Computed values

With r²SCAN, we obtain for cadmium selenide (I-43m) a strong-absorption onset (α = 10 μm⁻¹) of 2.697 eV, a R(589 nm) of 19.09 %, a real part of the complex refractive index at 589 nm of 2.521, a k at 589 nm of 0.257, a real part of the complex refractive index at 193 nm of 1.494 and a k at 193 nm of 1.149. In the lab, CdSe (phase not stated) shows a refractive index of 2.45 (wavelength region 1-8 um).
With r²SCAN, we obtain for Ca3Ga2O6 (I4/mmm) (-1% uniaxial strain along [100]) a strong-absorption onset (α = 10 μm⁻¹) of 4.999 eV, a R(589 nm) of 10.75 %, a real part of the complex refractive index at 589 nm of 1.976, a k at 589 nm of 0.000, a real part of the complex refractive index at 193 nm of 2.367 and a k at 193 nm of 0.513.
Calculations on Lu2Pt2O7 (Fd-3m) with r²SCAN yield a strong-absorption onset (α = 10 μm⁻¹) of 3.187 eV, a R(589 nm) of 22.84 %, a real part of the complex refractive index at 589 nm of 2.831, a k at 589 nm of 0.000, a real part of the complex refractive index at 193 nm of 1.837 and a k at 193 nm of 1.251.
Calculations on In2SnF4 (I4/mmm) with rev-vdW-DF2 yield a strong-absorption onset (α = 10 μm⁻¹) of 2.318 eV, a R(589 nm) of 28.43 %, a real part of the complex refractive index at 589 nm of 3.279, a k at 589 nm of 0.125, a real part of the complex refractive index at 193 nm of 1.534 and a k at 193 nm of 1.170.